Calculated properties

Crystal	Space group	Case	Theory	Remark	Result
Ga5AlN5P	R3	Sn substituting for Ga (site 2 of 3), 1 in 10	GGA-PBEsol	doubtful: the moment doesn't fit the electron count, so bands are partly filled on this k-mesh	total magnetic moment per cell 0.750 μ_B; largest local spin magnetic moment μ_spin 0.140 μ_B
InGaS3	Cm	-	PBE+D3	-	orientationally averaged effective hole mass (harmonic average) 1.237 m_e
S (elemental sulfur)	P3₁21	-	r²SCAN+D3(BJ)	-	orientationally averaged effective hole mass (harmonic average) 0.802 m_e
Ti₂SnN₃Br	P4/mmm	-	GGA-PBEsol	-	unit cell dimension a 3.057 Å; lattice parameter c 9.690 Å; density ρ 6.167 g cm⁻³; ⟨d_NN⟩ 2.208 Å; shortest interatomic distance d_min 2.162 Å
ZrV₂	I4₁/amd	Na replacing Zr (Na_Zr), +2.4% biaxial strain in the (001) plane, 1/8 doping	AM05	doubtful: it includes the strain energy of another functional's geometry	substitution energy E_sub 3.1 eV
orthorhombic silicon(IV) selenide	-	neutral native Se interstitial (Seᵢ), in-plane strain: +1.5% biaxial, plane: (100), cell size: 36 atoms, μ_Se at the Se-rich limit	r²SCAN+rVV10	doubtful: it includes the strain energy of another functional's geometry	formation energy 0.7 eV
GeSb₂S₂Te₂	-	Sn replacing Sb (Sn_Sb) (site 1 of 2) in a sheet, 12.5% Sn-doped	LDA (VWN)	-	calculated largest energy gap near the Fermi level 0.226 eV; calculated ε(lowest unoccupied) − ε(highest occupied) 0.000 eV
cubic mercury(II) telluride (110)	F4̄3m	14.1 Å thick film	GGA-PBE	-	⟨d_NN⟩ 2.826 Å; separation of the film's two opposite outermost atomic planes 12.23 Å; shortest interatomic distance d_min 2.808 Å